Computed values

| crystal | space group | case | theory | c-axis lattice thermal conductivity at 300 K (BTE, PBEsol) [W m⁻¹ K⁻¹] |
|---|---|---|---|---|
| ZnBe4Te5 | R3m, #160 | temperature: 300 | GGA-PBEsol | 12.12 |
| Be10O7N2 | R3m, #160 | temperature: 300, grain: 20 | GGA-PBEsol | 57.14 |
| Be2GeO4 | Pnma, #62 | temperature: 300 | GGA-PBEsol | 32.01 |
| Au3InO6 | C2/m, #12 | temperature: 300 | GGA-PBEsol | 3.86 |
| Sn2GeTe3 | P3m1 | temperature: 300 | GGA-PBEsol | 1.74 |